Os2SiGe (space group P21)
functional: DFT (LDA)
remark: doubtful: it includes the strain energy of another functional's geometry
enthalpy of mixing ΔH_mix from the P213 end members OsGe and OsSi: 11.93 meV per atom